Simulation summary

Task: estimate the rev-vdW-DF2//r²SCAN+rVV10 result for the reaction Hf* + 4 F* + 2 SiBr4(g) → Hf vacancy + HfF2Br2(g) + 2 SiFBr3(g) at a top Hf atom (originally bonded to 6 F; already out on the surface, 6.3 Å from its lattice site) on F-covered monoclinic HfO₂(1̄11), 18.3 F atoms/nm² (restructured surface, 1.31 nm² supercell) (remark: r2SCAN+rVV10 missed its lab check on which materials etch; the surface has many rebuilt forms, and lower ones may exist; the surface is metastable, as it has a lower form).
Answer: overall reaction energy per atom removed 1.49 eV

Task: estimate the rev-vdW-DF2//r²SCAN+rVV10 result for the reaction Al* + 3 F* + 3 H2O(g) → Al(OH)3(g) + 3 HF(g) at the added Al atom (originally bonded to 5 F) on α-AlF₃ (011̄2) surface with one additional AlF₃ unit on it (cell area 1.92 nm²) (remark: r2SCAN+rVV10 missed its lab check on which materials etch).
Answer: overall reaction energy per atom removed 4.26 eV

Q: What does r²SCAN+rVV10 give for the etch reaction PdCl2(s) + 2 THF(g) → PdCl2(THF)2(g) of PdCl₂ bulk [Pnnm]?
A: The overall reaction energy per atom removed is 0.36 eV.

Task: estimate the ωB97M-V//r²SCAN+rVV10 result for the reaction Ga* + 3 F* + 3 Hdmae(g) → Ga vacancy + Ga(dmae)3(g) + 3 HF(g) (dmae = 2-dimethylaminoethoxide) at a top Ga atom (originally bonded to 3 F and 2 O) on fluorinated beta-Ga₂O₃(010), 11.6 F/nm² (cell area 1.37 nm²) (remark: r2SCAN+rVV10 missed its lab check on which materials etch; the surface is metastable, as it has a lower form).
Answer: overall reaction energy per atom removed 4.09 eV

Q: What does RPBE//r²SCAN+rVV10 give for the reaction Ni* + 2 Cl* + THF(g) → NiCl2(THF)(g) at the added Ni atom (originally bonded to 4 Cl) on NiCl₂(101̄4) plus one NiCl₂ unit (cell area 1.44 nm²) (remark: not checked against measurements; its electronic state is in doubt)?
A: The overall reaction energy per atom removed is -0.17 eV.

Task: estimate the rev-vdW-DF2//r²SCAN+rVV10 result for the reaction Ga* + 3 F* + HI(g) → GaF2I(g) + HF(g) at the added Ga atom (originally bonded to 6 F) on GaF₃(011̄2) plus one GaF₃ unit (cell area 2.01 nm²) (remark: r2SCAN+rVV10 missed its lab check on which materials etch).
Answer: overall reaction energy per atom removed 1.52 eV

Task: estimate the r²SCAN+rVV10 result for the reaction Zn* + 2 F* + 2 PEt3(g) → Zn vacancy + ZnF2(PEt3)2(g) at a top Zn atom (originally bonded to 5 F) on (110) surface of ZnF₂ (cell area 1.65 nm²) (remark: not checked against measurements).
Answer: overall reaction energy per atom removed 1.63 eV

Task: estimate the ωB97M-V//r²SCAN+rVV10 result for the reaction Y* + 3 F* + 2 SiCl4(g) → YFCl2(g) + 2 SiFCl3(g) at the added Y atom (originally bonded to 6 F) on YF3(010) with one added YF3 unit (1.66 nm² cell) (remark: r2SCAN+rVV10 missed its lab check on which materials etch).
Answer: overall reaction energy per atom removed 2.41 eV

Q: What does RPBE//r²SCAN+rVV10 give for the reaction Hf* + 4 Cl* + 2 iPrOH(g) → Hf vacancy + HfCl2(OiPr)2(g) + 2 HCl(g) at a top Hf atom (originally bonded to 4 O and 3 Cl) on m-HfO₂(1̄11) chlorinated to 9.2 Cl per nm² (cell area 1.31 nm²) (remark: r2SCAN+rVV10 missed its lab check on which materials etch; includes the strain of a crowded layer; may include a rearrangement of the surface)?
A: The overall reaction energy per atom removed is -2.12 eV.

Task: estimate the HSE06-D3(BJ)//r²SCAN+rVV10 result for the reaction Cu* + HCl(g) + TMEDA(g) → Cu vacancy holding 1 H + CuCl(TMEDA)(g) (TMEDA = tetramethylethylenediamine) at a top Cu atom (originally bonded to 1 O) on Cu₂O (111) surface, no adsorbates (cell area 1.24 nm²) (remark: not checked against measurements; its electronic state is in doubt).
Answer: overall reaction energy per atom removed 0.23 eV

Q: What does r²SCAN+rVV10 give for the reaction Y* + 3 Htfac(g) → Y vacancy holding 3 H + Y(tfac)3(g) (tfac = trifluoroacetylacetonate) at a top Y atom (originally bonded to 5 O) on pristine bixbyite Y₂O₃(111) surface (cell area 1.94 nm²) (remark: this method missed its lab check on which materials etch)?
A: The overall reaction energy per atom removed is -1.83 eV.

Q: What does rev-vdW-DF2//r²SCAN+rVV10 give for the reaction Mn* + 2 Cl* + 2 CNCH3(g) → Mn vacancy + MnCl2(CNCH3)2(g) at a top Mn atom (originally bonded to 5 Cl) on MnCl2(10-14) (1.58 nm² cell) (remark: not checked against measurements)?
A: The overall reaction energy per atom removed is 0.50 eV.

Task: estimate the RPBE//r²SCAN+rVV10 result for the reaction Sr* + 2 F* + 2 pyridine(g) → Sr vacancy + SrF2(py)2(g) (py = pyridine) at a top Sr atom (originally bonded to 7 F) on SrF2(111) (1.29 nm² cell) (remark: not checked against measurements).
Answer: overall reaction energy per atom removed 3.70 eV

Task: estimate the rev-vdW-DF2//r²SCAN+rVV10 result for the reaction Hf* + 4 F* + 2 Zn(C2H5)2(g) → Hf vacancy + HfF2(C2H5)2(g) + 2 ZnF(C2H5)(g) at a top Hf atom (originally bonded to 6 F) on glassy HfOF₂ (cell area 1.39 nm²) (remark: r2SCAN+rVV10 missed its lab check on which materials etch; one site of one small amorphous model).
Answer: overall reaction energy per atom removed 4.43 eV

Task: estimate the RPBE//r²SCAN+rVV10 result for the reaction Co* + 2 Cl* + N2H4(g) → CoCl2(N2H4)(g) at the added Co atom (originally bonded to 4 Cl) on CoCl₂(101̄4) plus one CoCl₂ unit (cell area 1.49 nm²) (remark: not checked against measurements; its electronic state is in doubt).
Answer: overall reaction energy per atom removed -0.57 eV

Task: estimate the rev-vdW-DF2//r²SCAN+rVV10 result for the etch reaction W(s) + 4 CO(g) → W(CO)4(g) of bulk W [Im-3m] (remark: not checked against measurements).
Answer: overall reaction energy per atom removed -0.83 eV

Q: What does r²SCAN+rVV10 give for the etch reaction LaCl3(s) + 2 HNMe2(g) → LaCl(NMe2)2(g) + 2 HCl(g) of LaCl₃ bulk [P63/m]?
A: The overall reaction energy per atom removed is 6.25 eV.

Q: What does rev-vdW-DF2//r²SCAN+rVV10 give for the etch reaction SnF4(s) + 2 CH3OH(g) → SnF2(OCH3)2(g) + 2 HF(g) of SnF₄ bulk [I4/mmm] (remark: only r2SCAN+rVV10 has a lab check's verdict)?
A: The overall reaction energy per atom removed is 1.88 eV.

Q: What does rev-vdW-DF2//r²SCAN+rVV10 give for the etch reaction FeCl2(s) + NH3(g) → FeCl2(NH3)(g) of FeCl₂ bulk [C2/m] (remark: only r2SCAN+rVV10 has a lab check's verdict)?
A: The overall reaction energy per atom removed is 0.71 eV.

Task: estimate the ωB97M-V//r²SCAN+rVV10 result for the reaction Ca* + 2 F* + HCOOH(g) → Ca vacancy + CaF(HCOO)(g) + HF(g) at a top Ca atom (originally bonded to 7 F) on (111) surface of CaF₂ (cell area 1.52 nm²) (remark: r2SCAN+rVV10 missed its lab check on which materials etch).
Answer: overall reaction energy per atom removed 6.19 eV

Task: estimate the r²SCAN+rVV10 result for the etch reaction CdF2(s) + HCOOH(g) → CdF(HCOO)(g) + HF(g) of CdF₂ bulk [Fm-3m].
Answer: overall reaction energy per atom removed 2.95 eV

Task: estimate the HSE06-D3(BJ)//r²SCAN+rVV10 result for the reaction Sc* + 3 F* + 2 THF(g) → Sc vacancy + ScF3(THF)2(g) at a top Sc atom (originally bonded to 5 F) on ScF₃(100), fivefold site (cell area 1.62 nm²) (remark: not checked against measurements; includes a rearrangement of the surface; the vacancy's form may be peculiar to r2SCAN+rVV10).
Answer: overall reaction energy per atom removed 3.48 eV

Task: estimate the RPBE//r²SCAN+rVV10 result for the reaction Sn* + 4 F* + SiI4(g) → Sn vacancy + SnF3I(g) + SiFI3(g) at a top Sn atom (originally bonded to 5 O and 1 F) on SnO₂(110) (rutile, fluorinated, F coverage 9.3 nm⁻²) (cell area 1.29 nm²) (remark: r2SCAN+rVV10 missed its lab check on which materials etch; sensitive to the slab's thickness).
Answer: overall reaction energy per atom removed 1.45 eV

Q: What does RPBE//r²SCAN+rVV10 give for the reaction Ti* + 4 iPrOH(g) → Ti vacancy holding 4 H + Ti(OiPr)4(g) at a top Ti atom (originally bonded to 5 O) on uncovered (110) surface of TiO₂ in the rutile structure (cell area 1.15 nm²) (remark: r2SCAN+rVV10 missed its lab check on which materials etch; sensitive to the slab's thickness)?
A: The overall reaction energy per atom removed is -0.26 eV.

Q: What does RPBE//r²SCAN+rVV10 give for the reaction Hf* + 4 F* + 3 Htfac(g) → Hf vacancy + HfF(tfac)3(g) + 3 HF(g) (tfac = trifluoroacetylacetonate) at a top Hf atom (originally bonded to 6 F) on (100) surface of HfF₄ (cell area 1.52 nm²) (remark: r2SCAN+rVV10 missed its lab check on which materials etch)?
A: The overall reaction energy per atom removed is 1.73 eV.

Task: estimate the ωB97M-V//r²SCAN+rVV10 result for the etch reaction LaF3(s) + 3 Hdmae(g) → La(dmae)3(g) + 3 HF(g) (dmae = 2-dimethylaminoethoxide) of LaF₃ bulk [P-3c1] (remark: only r2SCAN+rVV10 has a lab check's verdict).
Answer: overall reaction energy per atom removed 5.21 eV

Task: estimate the ωB97M-V//r²SCAN+rVV10 result for the etch reaction NiF2(s) + H(Me2amd)(g) → NiF(Me2amd)(g) + HF(g) (Me2amd = N,N'-dimethylacetamidinate) of NiF₂ bulk [P42/mnm] (remark: only r2SCAN+rVV10 has a lab check's verdict).
Answer: overall reaction energy per atom removed 3.14 eV

Task: estimate the HSE06-D3(BJ)//r²SCAN+rVV10 result for the reaction Co* + 2 F* + HCl(g) → Co vacancy + CoFCl(g) + HF(g) at a top Co atom (originally bonded to 5 F) on CoF2(110) (1.25 nm² cell) (remark: r2SCAN+rVV10 missed its lab check on which materials etch).
Answer: overall reaction energy per atom removed 3.67 eV

Task: estimate the rev-vdW-DF2//r²SCAN+rVV10 result for the reaction La* + 3 HCl(g) + 2 NH3(g) → La vacancy holding 3 H + LaCl3(NH3)2(g) at a top La atom (originally bonded to 6 O) on bare hexagonal La2O3(0001) (1.20 nm² cell) (remark: not checked against measurements).
Answer: overall reaction energy per atom removed -3.03 eV

Task: estimate the HSE06-D3(BJ)//r²SCAN+rVV10 result for the etch reaction ZrF4(s) + 2 CF3COOH(g) → ZrF2(CF3COO)2(g) + 2 HF(g) of ZrF₄ bulk [C2/c] (remark: only r2SCAN+rVV10 has a lab check's verdict).
Answer: overall reaction energy per atom removed 2.77 eV

Q: What does ωB97M-V//r²SCAN+rVV10 give for the reaction Ba* + 2 F* + SiCl4(g) → Ba vacancy + BaFCl(g) + SiFCl3(g) at a top Ba atom (originally bonded to 7 F) on (111) surface of BaF₂ (cell area 1.48 nm²) (remark: r2SCAN+rVV10 missed its lab check on which materials etch)?
A: The overall reaction energy per atom removed is 5.35 eV.

Q: What does HSE06-D3(BJ)//r²SCAN+rVV10 give for the reaction Ni* + 2 HCl(g) + 2 NH3(g) → Ni vacancy holding 2 H + NiCl2(NH3)2(g) at a top Ni atom (originally bonded to 5 O) on NiO (100) surface, no adsorbates (cell area 1.38 nm²) (remark: not checked against measurements; another spin state is close in energy)?
A: The overall reaction energy per atom removed is -1.53 eV.